Calculated properties

4H-silicon carbide, substitutional B impurity at the Si site next to a substitutional vanadium impurity at the Si site, 4H polytype, charge -1, spin 1/2, on the hexagonal site of Si and the quasi-cubic site of Si, about C1 symmetry, nucleus: V with 4 C at 1.95 to 2.02 Å, part of the defect and with the most spin by r2SCAN on HSE06 geometries → net spin on the atom (in its Voronoi cell) 0.976 electrons
Ru(0001), with a quarter layer of O in hcp hollows (2×2), band of the C-H stretch of CH3 bonded to N (the 3rd highest in wavenumber of 4 such; one mode per cell) at the reacting site after the step Hf(NMe2)4 → Hf(NMe2)3* + NMe2*, 1.0 nm² cell by r2SCAN+rVV10 (remark: such values missed their lab check in r2SCAN+rVV10; the product may have lower forms) → harmonic wavenumber 2829 cm-1, anharmonic wavenumber (Morse estimate) 2702 cm-1, harmonic wavenumber with D in place of H 2048 cm-1
amorphous In-Ga-Zn oxide (In:Ga:Zn = 3:2:1), O atom (bonded to 2 In and 1 Ga at 1.88 to 2.15 Å), defect-free, quenched sample 5 by HSE06 on r2SCAN geometries (remark: such values missed their lab check; a learned potential made the glass) → quadrupole coupling C_Q of ¹⁷O 5.89 MHz
amorphous In-Ga mixed oxide with a molar In-to-Ga ratio of 1:2, O atom (neighbours Ga at 1.80 Å (which has 4 O), Ga at 1.86 Å (4 O), In at 2.22 Å (5 O)), quenched structure 8, no defects by LAK ΔSCF on r2SCAN geometries (remark: not checked against measurements; a learned potential made the glass) → core-level O 1s binding-energy shift (relative to its element's mean in the defect-free film) -0.21 eV
F-terminated m-ZrO2(-111) (18.0 F nm⁻²), reaction Zr(CH3)* + F* + CH4(g) → Zr(CH3)2* + HF(g) at a top Zr atom (originally bonded to 6 F; already out on the surface, 6.4 Å from its lattice site), rebuilt surface structure, A_cell = 1.33 nm² by HSE06-D3(BJ)//r2SCAN+rVV10 (remark: not checked against measurements; includes a rearrangement of the surface; the surface has many rebuilt forms, and lower ones may exist; the surface is metastable, as it has a lower form) → reaction energy of the ligand's uptake 2.42 eV
reactant complex of the gas-phase oxidative addition Rh(EtCp)(CO) + CH3CH2I → Rh(C2H5)(EtCp)I(CO), spin singlet by r2SCAN-D4//ωB97X-D3(BJ) (remark: not checked against measurements) → enthalpy at 298 K relative to the separated reactants -126.8 kJ/mol
Ruddlesden-Popper Sr4Sn3O10, stress-free, space group P21/c, the ideal Ruddlesden-Popper cell's axes a ≤ b by DFT (LDA) (remark: this method missed its lab check; the Ruddlesden-Popper cell can't hold tilts that may lower it) → lattice constant a 4.016 Å, lattice constant b 4.016 Å, lattice constant c 28.427 Å, volume per formula unit 229.19 Å³
W diffusion along the coincidence interface of Mo(110) with Ti-terminated TiN(111), matched at 14:13 surface cells, rotated by 0.8°, TiN strained by 0.2% and -2.7% by DFT-PBEsol (remark: the same calculation in r2SCAN missed its lab check; an idealized interface) → activation energy including any defect formation (along [-111]) 4.26 eV, activation energy including any defect formation (along [1-12]) 4.26 eV, activation energy in the easiest direction minus the bulk's -0.21 eV, activation energy in the easiest direction minus the bulk's, plus the segregation energy -0.20 eV
an extra Mo atom in organosilicate glass (SiCOH) with two methyl groups to three Si, charge +1, mean over cells by r2SCAN+rVV10 on r2SCAN geometries (remark: not checked against measurements; the glass is a bond-switching model; a lower path may be missing) → barrier to migrate 10 Å from its lowest site 1.77 eV
a-In–Ga–Zn–O with cation ratio In:Ga:Zn = 2:3:1, O atom (bonded to 2 In and 1 Ga; 3.39 Å from the defect) at an O vacancy with one H 5.5 Å away (charge +1; as H on metal; the missing O was bonded to 1 In and 2 Ga; the metals nearest to the vacant site are Ga at 1.8 Å, Ga at 2.1 Å, In at 2.3 Å, Ga at 2.8 Å and Ga at 3.3 Å) by DFT (r2SCAN) (remark: not checked against measurements; a learned potential made the glass; without the cell's charged background, about 0.2 eV higher per unit of positive charge; with the core hole its sign may differ) → initial-state O 1s binding-energy shift (relative to its element's mean in the defect-free film) 0.21 eV, initial-state O 1s binding-energy shift (relative to the same atom without the defect) -0.21 eV
diamond cubic silicon (Fd-3m), Au-Fe pair (Au_Si–Fe_i), charge 0, spin 3/2, about Cs symmetry, nucleus: Si with 4 Si at 2.34 to 2.41 Å and 1 Fe at 2.40 Å, 2.4 Å from the atom with the most spin, mean of 2 alike by DD-PBE0 on HSE06 geometries → net spin on the atom (in its Voronoi cell) 0.063 electrons
Si2Cl6* → SiCl2SiCl3* + Cl* step on Si-terminated t-MoSi2(112) at a N(CH3)2 precoverage of 3.2 nm⁻², surface cell area 1.24 nm² by harmonic transition-state theory on RPBE//rev-vdW-DF2 (remark: the barrier may be too low, as DFT didn't follow the whole path; may be too fast, as any rise to the separated fragments isn't counted; the reactant is unbound in this method, so this means little) → log10 of the forward rate constant in s⁻¹ (200 °C) 2.6, log10 of the forward rate constant in s⁻¹ (300 °C) 4.5, log10 of the forward rate constant in s⁻¹ (400 °C) 5.8